Ga6AlBAs8 in Pm, no. 6, As_Al×, 64-atom supercell, elemental reference states by r2SCAN+D3(BJ) (remark: doubtful) → defect formation enthalpy ΔH_f 2.97 eV
Ba3OS2 in P-3m1, no. 164, S_i×, 24-atom supercell, elemental reference states by DFT (r2SCAN) → defect formation enthalpy ΔH_f 0.15 eV
GaBP2 in P3m1, no. 156, P_Ga× (site 1 of 2), 32-atom supercell, elemental reference states by TM (remark: doubtful: it includes the strain energy of another functional's geometry) → defect formation enthalpy ΔH_f 2.05 eV
K2ThAu2Te4 in C2/m, no. 12, Vac_Th×, 36-atom supercell, elemental reference states by DFT (PBEsol) → defect formation enthalpy ΔH_f 5.96 eV
MgCoNi2C in P4/mmm, no. 123, Vac_Co×, 30-atom supercell, elemental reference states by BEEF-vdW (remark: doubtful: it includes the strain energy of another functional's geometry) → defect formation enthalpy ΔH_f 0.75 eV
ScNi2Au in P4/mmm, no. 123, Sc_Ni×, 32-atom supercell, elemental reference states by vdW-DF (remark: doubtful: it includes the strain energy of another functional's geometry) → defect formation enthalpy ΔH_f 1.51 eV
ordered Sn0.75Ge0.25S0.75Se1.25 in P3m1, no. 156, Vac_Se× (site 2 of 5), 48-atom supercell, elemental reference states by r2SCAN+rVV10 → defect formation enthalpy ΔH_f 1.57 eV
Rb2NaNbOF5 in I4mm, neutral F vacancy (4-fold site), 30-atom cell, from the pure elements by PET-MAD-S 1.6 (machine-learned potential) → defect formation enthalpy ΔH_f 6.41 eV
Mg5Rh6Bi in C2/m, no. 12, Mg_Rh× (8-fold site), 36-atom supercell, elemental reference states by AM05 (remark: doubtful: it includes the strain energy of another functional's geometry) → defect formation enthalpy ΔH_f 0.38 eV
ordered InP0.375As0.125Sb0.5 in Pm, no. 6, Vac_In× (site 3 of 8), 32-atom supercell, elemental reference states by DFT-LDA (remark: doubtful: it includes the strain energy of another functional's geometry) → defect formation enthalpy ΔH_f 2.97 eV
Ti2Rh in Cmcm, no. 63, Vac_Ti× (next to 4 Rh and 10 Ti), supercell of 36 atoms, under titanium-rich conditions by DFT (r2SCAN) → defect formation enthalpy ΔH_f 2.21 eV
KAuSe2 in P4/mbm, neutral K vacancy, 32-atom cell, from the pure elements by DFT (r2SCAN) → defect formation enthalpy ΔH_f 3.43 eV
LiEuPSe4 in Ama2, no. 40, Li_P×, 28-atom supercell, elemental reference states by DFT (PBEsol) → defect formation enthalpy ΔH_f -0.23 eV
Cs2PdH2 in Pnnm, no. 58, Vac_Pd×, 30-atom supercell, elemental reference states by BLYP (remark: doubtful: it includes the strain energy of another functional's geometry) → defect formation enthalpy ΔH_f 1.14 eV
LaCoAs2 in I4/mmm, neutral Co vacancy, 32-atom cell, from the pure elements by hybrid DFT (HSE06) (remark: doubtful: it includes the strain energy of another functional's geometry) → defect formation enthalpy ΔH_f -0.16 eV
ordered Sn0.5Ge0.5S0.25Se1.75 in Pm, no. 6, H_i×, 24-atom supercell, elemental reference states by PET-OMat-S+D3(BJ) (machine-learned potential) → defect formation enthalpy ΔH_f -0.09 eV
ordered Cd0.375Hg0.5Zn0.125S in Pm, no. 6, Vac_S× (site 3 of 8), 32-atom supercell, elemental reference states by DFT (r2SCAN) → defect formation enthalpy ΔH_f 1.67 eV
Cs2TiSb2 in Ibam, no. 72, Vac_Cs×, 30-atom supercell, elemental reference states by r2SCAN+rVV10 (remark: doubtful: it includes the strain energy of another functional's geometry) → defect formation enthalpy ΔH_f 2.24 eV
Ga6P3AsSb2 in P3m1, neutral Ga vacancy (site 4 of 6), 36-atom cell, from the pure elements by PET-OMat-S (machine-learned potential) → defect formation enthalpy ΔH_f 3.61 eV
Ni6Sb in P4/mmm, no. 123, Vac_Ni× (site 2 of 3), supercell of 28 atoms, under antimony-rich conditions by DFT (r2SCAN) → defect formation enthalpy ΔH_f 1.52 eV
LaScNi4 in F-43m, no. 216, Vac_La×, 24-atom supercell, elemental reference states by DFT (r2SCAN) → defect formation enthalpy ΔH_f 0.49 eV
Pd5HgAs in P4/mmm, no. 123, Hg_i×, 28-atom supercell, elemental reference states by hybrid DFT (HSE06) (remark: doubtful: it includes the strain energy of another functional's geometry) → defect formation enthalpy ΔH_f 1.52 eV
VCuAl in I4mm, neutral V-on-Al antisite, 27-atom cell, from the pure elements by PET-OMat-S (machine-learned potential) → defect formation enthalpy ΔH_f 0.55 eV
Ni2Si3 in P6_3/mmc, no. 194, Vac_Si× (6-fold site), supercell of 40 atoms, under silicon-rich conditions by DFT-LDA (remark: doubtful: it includes the strain energy of another functional's geometry) → defect formation enthalpy ΔH_f 2.78 eV